Computed values

1. vacuum-separated HfO2 (001) slab containing 6 cation planes and constructed from the tetragonal structure (space group P42/nmc), indices w.r.t. 3.6×3.6×5.2 Å cell, O swapped for 2 F on both sides, 1× per side per 25 Å²: r²SCAN+rVV10 (remark: not checked against measurements; the film left that phase as it relaxed, and what it became depends on the search) surface excess energy per unit area, averaged over the top and bottom surfaces and referenced to the crystal and free HF and H2O at 0 K -0.180 J/m^2, formation energy relative to bulk monoclinic P21/c and gas-phase HF and H2O at 0 K 80.1 meV per cation
2. unsupported (101) nanosheet comprising 8 cationic layers of orthorhombic Pca21-Hf0.5Zr0.5O2, polar c axis, alternating Hf/Zr planes, 2 × (O → 2 F) per 37 Å² surface cell on each side: one-shot HSE06 on r²SCAN+rVV10 orbitals and geometries (remark: not checked against measurements; includes the effect of the field from its faces' net charge; it may have no barrier to the lower form; only metastable) surface excess energy per unit area, averaged over the top and bottom surfaces and referenced to the crystal and free HF and H2O at 0 K -0.378 J/m^2, formation energy relative to bulk monoclinic P21/c and gas-phase HF and H2O at 0 K -42.4 meV per cation